{"compound": "tetragonal HfNbC2 (hafnium niobium carbide)", "space_group": "P4/mmm", "method": "LDA", "E_f [eV per atom]": -0.87}